Calculated properties

crystal	system	method	remark	adsorption energy for molecular (undissociated) adsorption, negative if favorable [eV]
chlorinated monoclinic HfO2(-111) slab with a terminal Cl density of 2.3 nm⁻² and a bridging Cl density of 6.9 nm⁻²	bis(ethylcyclopentadienyl)ruthenium adsorbed, lateral cell area: 1.31 nm²	HSE06-D3(BJ)//r²SCAN+rVV10	not checked against measurements; includes the strain of a crowded layer	-0.86
bare Mo(110) surface	bis(ethylcyclopentadienyl)ruthenium adsorbed on a full inhibitor layer of acetylacetone (enol) (bound by Hacac → C5H7O2* + ½ H2; 3.3 per nm²), less one molecule per cell,, lateral cell area: 1.54 nm²	optB88-vdW//r²SCAN+rVV10	not checked against measurements	-0.98